Simulation summary

[HSE06] Sn2AgCa [P4/nmm, #129]: average DOS within approximately ±0.2 eV of the Fermi level = 0.459 states/eV per atom
[HSE12s+SOC] In7Te [Fm-3m, #225], [111] axis strained uniaxially by +0.8% (remark: doubtful): average DOS within approximately ±0.2 eV of the Fermi level = 0.406 states/eV per atom